DFT results

| formula | system | functional | remark | total magnetization of the cell [μ_B] | largest local magnetic moment (spin contribution) [μ_B] |
|---|---|---|---|---|---|
| szomolnokite (H$_2$FeSO$_5$) | neutral O monovacancy (next to 2 H), supercell of 36 atoms | GGA-PBEsol | not the ground state | 16 | 3.368 |